Simulation summary

At the rev-vdW-DF2 level, the reaction Si2H6* + F* → SiH3SiH2* + HF* on Ir(211) precovered with 12.8 F per nm² (1.09 nm² cell) (remark: the layer rearranges into a higher form than its reference, and a lower one may exist; an earlier saddle may be higher) shows a silicon-hydrogen distance in the activated complex (bond being broken) of 2.34 angstrom, a TS H···F distance (bond formation) of 1.34 angstrom, a magnitude of the imaginary frequency at the transition state in the rigid-slab approximation of 870 cm^-1 and a net charge on the adsorbate at the saddle point (Bader partitioning) of 0.77 e.